{"formula": "Ta₃Co₃B₂P", "sg": "P6̄", "xc": "DFT-r2SCAN", "ρ_calc [g cm⁻³]": 12.43, "energy above the convex hull of competing phases [meV/atom]": 58, "E_coh [eV atom⁻¹]": 6.60, "electronic DOS g(E_F) [per eV per atom]": 0.41}
{"formula": "Pa2Ti", "sg": "R-3m", "xc": "DFT-PBE", "ΔH_f [eV atom⁻¹]": 0.06}
{"formula": "V2B2As", "sg": "Cmmm", "xc": "DFT-PBE", "ρ_calc [g cm⁻³]": 6.30, "energy above the convex hull of competing phases [meV/atom]": 314, "E_coh [eV atom⁻¹]": 5.63, "electronic DOS g(E_F) [per eV per atom]": 0.84}
{"formula": "Heusler LaAu₂In", "sg": "Fm3̄m", "xc": "DFT-PBE", "theoretical band gap E_g [eV]": 0.00}
{"formula": "RbGd(CO₃)₂", "sg": "C2/c", "xc": "r2SCAN+rVV10", "ΔH_f [eV atom⁻¹]": -2.33}
{"formula": "thallium manganese sulfide (Tl₂Mn₃S₄)", "sg": "Ibam", "xc": "r2SCAN+rVV10", "ρ_calc [g cm⁻³]": 5.66, "energy above the convex hull of competing phases [meV/atom]": -8, "E_coh [eV atom⁻¹]": 3.93}
{"formula": "V-Mo compound VMo₉", "sg": "P4/m", "xc": "DFT-r2SCAN", "V/N [Å³ per atom]": 15.4}
{"formula": "Ba₂MnIF₅", "sg": "P2₁/m", "xc": "DFT-r2SCAN", "net magnetic moment μ [Bohr magnetons per atom]": 0.00}
{"formula": "C₃N₄", "sg": "P1", "xc": "DFT-HSE06", "theoretical band gap E_g [eV]": 2.76}
{"formula": "NiSc4BN4", "sg": "P4/nmm", "xc": "DFT-PBE", "ΔH_f [eV atom⁻¹]": -1.57}
{"formula": "xenotime-type LuAsO₄", "xc": "DFT-PBE", "ΔH_f [eV atom⁻¹]": -2.32}
{"formula": "Sr₃SnTeS₇", "sg": "P6₃", "xc": "r2SCANh", "theoretical band gap E_g [eV]": 3.44}